Calculated properties

Within TASK, O interstitial near the amorphous HfO$_{2}$/amorphous In$_{3}$GaZn$_{2}$O$_{8}$ interface (1.8 Å into the amorphous In3GaZn2O8 from interface 1, bonded to 1 Hf + 1 In + 1 O at charge +2, bonded to 2 Hf + 1 Zn at charge -2) (remark: one site in one model; one charge is only metastable; the glass itself may hold the carrier; its depth differs with its charge; the same calculation in HSE06 missed its lab check) is found to have a transition level above valence band of amorphous In3GaZn2O8 (+1/0) of -0.55 eV.
vacant O site near the boundary between non-crystalline Al$_{2}$O$_{3}$ and non-crystalline In$_{3}$GaZn$_{2}$O$_{8}$ (0.4 angstroms inside the Al$_{2}$O$_{3}$ (amorphous) from interface 2) was studied in TASK (remark: one site in one model; a nearby site is lower; a lower state of another sort isn't counted; includes a wider rearrangement of the stack; a lower structure may be missing; the same calculation in HSE06 missed its lab check), where its transition level above valence band of amorphous In3GaZn2O8 (+2/0) equals 1.99 eV.